DFT results

With hybrid DFT (HSE06), we obtain for FeZn3Se4 in Pmm2 (carriers: holes) (remark: without spin-orbit coupling) a smallest principal hole effective mass (HSE06) of 0.36 m_0, a largest eigenvalue of the HSE06 hole effective mass tensor of 1.74 m_0, an assured hole density-of-states effective mass (HSE06) of 0.91 m_0, a p-type Fermi surface complexity factor calculated with the HSE06 hybrid functional of 1.4, an assured N_v*K* for holes (HSE06) of 1.4 and a minimum vertical separation between the two highest valence bands near the VBM (HSE06) of 0.22 eV.

Calculations on GeS2 in P42/nmc (carriers: holes) with hybrid DFT (HSE06) yield a smallest principal hole effective mass (HSE06) of 1.04 m_0, an assured hole density-of-states effective mass (HSE06) of 6.41 m_0, a p-type Fermi surface complexity factor calculated with the HSE06 hybrid functional of 13.4, an assured N_v*K* for holes (HSE06) of 9.8 and a minimum vertical separation between the two highest valence bands near the VBM (HSE06) of 0.00 eV.

With hybrid DFT (HSE06), we obtain for kesterite InZn2CuS4 (carriers: holes) a smallest principal hole effective mass (HSE06) of 1.04 m_0, a largest eigenvalue of the HSE06 hole effective mass tensor of 1.04 m_0, a hole density-of-states effective mass (HSE06) of 1.98 m_0, an assured hole density-of-states effective mass (HSE06) of 1.98 m_0, a p-type Fermi surface complexity factor calculated with the HSE06 hybrid functional of 2.6 and an assured N_v*K* for holes (HSE06) of 2.6.

Calculations on Sn2TlBr5 in I4/mcm (carriers: holes) with hybrid DFT (HSE06) yield a smallest principal hole effective mass (HSE06) of 1.94 m_0, a largest eigenvalue of the HSE06 hole effective mass tensor of 2.10 m_0, a hole density-of-states effective mass (HSE06) of 5.55 m_0, an assured hole density-of-states effective mass (HSE06) of 5.55 m_0, a p-type Fermi surface complexity factor calculated with the HSE06 hybrid functional of 4.5 and an assured N_v*K* for holes (HSE06) of 4.5.